Computed values

| crystal | space group | system | method | E_form [eV atom⁻¹] |
|---|---|---|---|---|
| Sc0.25Zr0.75Au3 | Pmmn | random solid solution | r²SCAN | -0.58 |
| Ag2Ti4O9 | C2/m | - | r²SCAN | -2.67 |
| Ta2.25Ru0.75N5 | Cmcm | random solid solution | r²SCAN | -0.72 |
| Zr5ZnSn0.667Sb2.333 | P63/mcm | random solid solution | r²SCAN | -0.78 |